First-principles data

crystal & space group & method & result \\
\hline
Pd3Au & #25 & DFT-r2SCAN & density ρ 13.71 g/cm³; average distance from each atom to its closest neighbor 2.762 angstrom; lattice parameter along the a axis 2.762 angstrom; unit cell dimension b 4.662 angstrom; c 4.856 angstrom; min. NN distance for Au 2.762 angstrom \\
Hf3ZrO8 & P1 & DFT-PBEsol & formation energy per atom -3.56 eV/atom \\